Simulation summary

compound; case; theory; remark; net spin on the atom (in its Voronoi cell) [electrons]
ferroelectric orthorhombic HfO₂; silicon–vacancy complex (Si_{Hf}–V_{O}), charge +1, spin 1/2, on the O site with 4 Hf at a mean 2.18 Å, about C1 symmetry, nucleus: Hf with 6 O at 2.05 to 2.24 Å, 3.37 Å from the atom with the most spin; PBEsol on HSE06 geometries; the electron may be partly the host's own; 0.149